Calculated properties

PBE0-D3(BJ)//ωB97X-D3(BJ) run on the gas-phase dissociative ionization e⁻ + RhCp(thf) → RhCp⁺ + THF + 2 e⁻, thf: tetrahydrofuran (remark: not checked against measurements) finished: thermochemical threshold energy at 0 K = 7.27 eV
r2SCAN-D4//ωB97X-D3(BJ) run on electron attachment to an isolated Mg(SiH3)Cl molecule with dissociation into neutral MgCl and the SiH3⁻ anion (remark: not checked against measurements) finished: thermochemical threshold energy at 0 K = 1.05 eV